Computed values

Calculations on the band of the Hf-O stretch of OH bonded to Hf (one mode per cell) at the reacting site after the step (O)2HfCl2* + H2O → (O)2HfCl(OH)* + HCl (earlier: HfCl4 binds at O-H and loses Cl as HCl, then the grafted group loses Cl as HCl to another O-H) on amorphous SiO2 with a surface OH density of 4.1 nm⁻² (cell area 1.5 nm²) with HSE06-D3(BJ) (remark: such values missed their lab check in r2SCAN+rVV10; one small patch, and a learned potential made the glass; the product may have lower forms; less sure, as it couples to atoms that were held) yield an ω_harm of 728 cm-1.